DFT results

Zr4Co4AlIn (space group No. 12) / GGA-PBEsol / energy of formation -0.42 eV per atom
Ti4MoRh3 (space group P4/mmm) / RPA@r2SCAN / energy of formation -0.62 eV per atom
Pd5ZnBi (space group No. 123) / AM05 (remark: doubtful: it includes the strain energy of another functional's geometry) / energy of formation -0.28 eV per atom
AgCa2AlTe4 (space group No. 121) / vdW-DF-cx (remark: doubtful: it includes the strain energy of another functional's geometry) / energy of formation -0.77 eV per atom
CsHg2AlTe4 (space group No. 23) / TM / energy of formation -0.45 eV per atom
TiFePtZn (space group No. 216) / GGA-PBEsol / energy of formation -0.52 eV per atom
MgCoGaO4 (space group No. 74) / BEEF-vdW (remark: doubtful: it includes the strain energy of another functional's geometry) / energy of formation -1.87 eV per atom
FeRh2Te4 (space group No. 2) / r²SCAN / energy of formation -0.32 eV per atom
CdSiO3 (space group No. 167) / r²SCAN / energy of formation -2.13 eV per atom [measured: CdSiO3 (monoclinic, P21/c): formation enthalpy = -1189 kJ/mol, or -2.465 eV/atom (298 K)]
Ti2Ir6B (space group Fm-3m) / TPSS (remark: doubtful: it includes the strain energy of another functional's geometry) / energy of formation -0.70 eV per atom
Ta2VFe3 (space group No. 194) / r²SCAN (remark: doubtful) / energy of formation -0.11 eV per atom
Cs2GeClBr5 (space group No. 107) / HSE / energy of formation -1.32 eV per atom
Na2MgBr2Cl2 (space group No. 139) / GGA-PBEsol / energy of formation -1.69 eV per atom
AsSb (space group P21/m) / RPA@r2SCAN / energy of formation 0.07 eV per atom
LaPt3B (space group No. 99) / RPA@r2SCAN / energy of formation -0.89 eV per atom
Fe5Pt6Pd (space group No. 65) / TM (remark: doubtful: it includes the strain energy of another functional's geometry) / energy of formation -0.19 eV per atom